First-principles data

Pd2AgAl (P4/mmm); PET-OMAD-S (machine-learned potential) (remark: without LO-TO splitting); maximum zone-center phonon frequency (no LO-TO splitting) 322 cm⁻¹